Simulation summary

Task: estimate the optB88-vdW on rev-vdW-DF2 geometries result for an ordered monolayer of the sulfonic acid C10H5F17O3S (R-SO3H → RSO3* + H*, R = 1H,1H,2H,2H-perfluorodecyl, H* on a surface anion) on bare monoclinic ZrO2(-111) (3.38 molecules per nm², 3 per cell) (remark: this kind of calculation missed its lab check; such changes were mostly too negative).
Answer: Φ_coated − Φ_uncoated (step in E_vac at zero band bending) 0.67 eV

Q: What does optB88-vdW//rev-vdW-DF2 give for atomic hydrogen on the silicon-terminated (112) face of tetragonal WSi₂ precovered with iodine at 6.4 atoms/nm² (cell cross-section 1.24 nm^2) (remark: the same calculation in rev-vdW-DF2 missed its lab check on clean surfaces; the surface itself rearranges)?
A: The E_form (ref. H₂(g)) is -0.20 eV and the ΔΔE_ads vs. clean surface (positive = weaker binding) is 0.38 eV.

Q: What does CCSD(T)//ωB97X-D3(BJ) give for the gas-phase dissociation CrCpF → CrCp + F (remark: not checked against measurements)?
A: The 0 K bond dissociation energy is 5.83 eV.

Q: What does DFT-HSE06 give for Si on Ga's site with added H near the interface of pseudomorphic Al0.25Ga0.75N on GaN(0001) (4.2 Å into the Al0.25Ga0.75N from interface 1, the Ga face, (0001), of GaN against Al0.25Ga0.75N) (remark: one site in one model; the passivant doesn't stay bonded at the defect; its depth differs with its charge; this method missed its lab check)?
A: The (+2/0) charge transition level above the VBM of GaN is 2.44 eV.

Task: estimate the DFT-r2SCAN result for substitutional Al on the Zn site at the (111) intrinsic stacking fault in ZnS (F4̄3m, cubic) (in the q = +1 charge state).
Answer: Bader charge of Al at the site nearest the fault plane 2.36 e, nearest-neighbour distance of Al at the site closest to the fault plane 2.279 Å, Bader charge of Al far from the fault 2.36 e and distance between Al and its closest neighboring atom, far from the fault 2.277 Å

Task: estimate the LAK on r²SCAN geometries result for an O atom (bonded to 2 In, 1 Ga and 1 Zn; 3.48 Å from the defect) at an O vacancy with one H 2.6 Å away (charge -1; as H on metal; the missing O was bonded to 3 In; the metals nearest to the vacant site are In at 1.7 Å, In at 1.8 Å, In at 2.3 Å, In at 3.1 Å and Ga at 3.4 Å) in amorphous In-Ga-Zn-O (In:Ga:Zn = 2:1:1) (remark: such values missed their lab check; a learned potential made the glass; it may ionize in a larger cell; metals trap two of the electrons, and in HSE06 such forms are almost never as stable as charge +1).
Answer: nuclear quadrupole coupling constant C_Q of ¹⁷O -2.53 MHz

Q: What does DFT-r2SCAN give for monoclinic Hf₀.₅Zr₀.₅O₂, space group P21/c, with Sc on 9.38% and V on 9.38% of cation sites (fully relaxed Hf₁₃Zr₁₃Sc₃V₃O₆₄ supercell, one special quasi-random structure) (remark: not checked against measurements)?
A: The smallest pseudocubic lattice constant is 5.104 Å, the intermediate axis length of the pseudocubic unit cell is 5.137 Å and the longest cell edge in the pseudocubic setting is 5.345 Å.

Task: estimate the rev-vdW-DF2//r²SCAN+rVV10 result for the reaction Al* + 3 F* + iPrOH(g) → Al vacancy + AlF2(OiPr)(g) + HF(g) at a top Al atom (originally bonded to 3 F and 3 O) on fluorinated α-Al2O3(0001), with 10.2 F per nm² (in a rebuilt form of the surface, 1.37 nm² cell) (remark: r2SCAN+rVV10 missed its lab check on which materials etch; the surface has many rebuilt forms, and lower ones may exist).
Answer: energy change of the overall reaction per etched atom 4.53 eV

Task: estimate the rev-vdW-DF2 result for Ni(dmap)2 adsorbed on Ni/Si-terminated NiSi(111) precovered with 2.6 N(CH3)2 per nm² (1.54 nm² cell, dmap: 1-dimethylamino-2-propoxide) (remark: the layer rearranges into a higher form than its reference, and a lower one may exist).
Answer: minimum bond length from adsorbed-species nickel to surface silicon 2.15 Å, shortest adsorbate-surface Ni-Ni bond length 2.72 Å, minimum bond length from adsorbed-species oxygen to surface silicon 1.69 Å, longest C-C bond length in the adsorbate 1.54 Å, Ni–O bond distance in the adsorbate 2.17 Å and maximum C–O bond distance in the adsorbate 1.46 Å

Q: What does rev-vdW-DF2 give for the band of the Hf-O stretch of OH bonded to Ga and Hf (mixed with the Ga-O stretch of OH bonded to Ga and Hf; one mode per cell) at the reacting site after the step O-H* + GaEt3 → O-GaEt2* + C2H6 on hydroxylated monoclinic HfO2(-111), with 2.3 terminal OH and 2.3 bridging OH per nm² (1.3 nm² cell) (remark: the product may have lower forms)?
A: The d_avg of the bonds involved in the stretching mode is 2.139 Å.

Task: estimate the DFT-r2SCAN result for P42/nmc tetragonal Hf₀.₅Zr₀.₅O₂, Mg on 6.25% of cation sites, compensating O vacancies on 3.12% of O sites (lattice-matched to the polar phase's (001) plane under 0% biaxial strain, own minimum-energy orientation, cation disorder from a single Hf₁₅Zr₁₅Mg₂O₆₂ SQS) (remark: the same calculation in r2SCAN+rVV10 missed its lab check).
Answer: energy difference from the polar Pca2_1 film, E − E_film(Pca2_1) 12.4 meV per formula unit

Q: What does PBEsol ΔSCF on r²SCAN+rVV10 geometries give for a C atom (in C5O5W; bonded to O and W; C-O 1.14 Å, C-W 2.05 Å) of the adsorbed product of the step W(CO)6 → W(CO)5* + CO* on uncovered (111) face of platinum (areal coverage of 0.94 per square nanometer) (remark: its lab check passed, but had no case like this; the program warned about the relaxation's electronic state; the product may have lower forms)?
A: The C 1s binding energy (referenced to the Fermi level, calibrated to one measured line) is 285.66 eV.

Q: What does harmonic transition-state theory on RPBE//rev-vdW-DF2 give for the reaction WCl₆* + H* → WCl₅* + HCl* on the W(110) surface (remark: only an estimate, as no saddle converged; further bonds break past the saddle)?
A: The log10(kf/s⁻¹) at 200 °C, per site at unit coverages is 8.2, the log10(kf/s⁻¹) at 300 °C, per site at unit coverages is 9.0, the log10(kf/s⁻¹) at 400 °C, per site at unit coverages is 9.6 and the log₁₀(k_−1/s⁻¹), reverse step, per site with θ = 1 for each reacting adsorbate, T = 300 °C is -0.6.

Task: estimate the DFT-r2SCAN result for a regular Si-O bond near the interface of SiO2 on Si0.75Ge0.25(001) strained to Si (0.6 Å into the Si0.75Ge0.25 from interface 1, total charge 0, reaction: Si-O + NH3 → Si-NH2 + H-O) (remark: one path at one site in one model; the bonds that change differ from those named; not checked against measurements).
Answer: forward activation energy 1.85 eV, Ea,rev 0.24 eV and energy of the final state relative to the initial state 1.60 eV

Q: What does r²SCAN+rVV10 on rev-vdW-DF2 geometries give for an ordered monolayer of the aminosilane C14H16F17NSi (O-H* + R-SiMe2(NMe2) → O-SiMe2R* + HNMe2, R = 1H,1H,2H,2H-perfluorodecyl) on hydroxylated wurtzite ZnO(0001), with 5.6 bridging OH per nm² (remark: not checked against measurements; the polar slab has an unscreened field; a small difference, which magnifies errors)?
A: The reaction energy per additional molecule as coverage goes from 2.22 to 2.77 nm⁻² (negative if favourable) is -2.0 eV.

Task: estimate the r²SCAN+rVV10 result for oxygen vacancy near the interface of silicon (001) with HfSiO₄ (0.9 Å into the amorphous HfSiO4 from interface 1, the upper (001) face of Si against HfSiO4, total charge 0, reaction: Si-Si + H2 → Si-H + H-Si) (remark: one path at one site in one model; not checked against measurements).
Answer: forward activation energy 1.44 eV, Ea,rev 1.97 eV and energy of the final state relative to the initial state -0.53 eV